When RhMn$_{2}$Sr$_{2}$Sb$_{4}$ (P4mm) is calculated with r2SCAN, the largest atomic moment is 4.16 μB, the magnetisation is 0.00 T, the size of the spin polarisation at Fermi level is 0.0 % and the lead of parallel spins over the best other order is -241.9 meV per magnetic atom.
We ran r2SCAN on Zr5IrSb3 (P63/mcm) and found that its net moment is 0.00 μB/atom.